Computed values

Task: estimate the MS-PBEl result for L10 MnPd.
Answer: net magnetization 0.0 μB/atom

Q: What does PBEsol+SOC give for AlCo3Ge2 [P6/mmm, #191] (fixed SnCo3Ge2 cell)?
A: The net magnetization is 0.0 μB/atom.